reaction Ru(Cp)* → Ru(cyclo[CCHCHCHCH])* + H* on Ru(10-11)
functional: r²SCAN+rVV10//rev-vdW-DF2
remark: the same calculation in rev-vdW-DF2 missed its lab check
reaction barrier measured from the adsorbed reactant: 0.95 eV

reaction MoO(acac)2* → MoO(acac)* + acac* on Mo(321), acac: acetylacetonate
functional: RPBE//rev-vdW-DF2
reaction barrier measured from the adsorbed reactant: 0.69 eV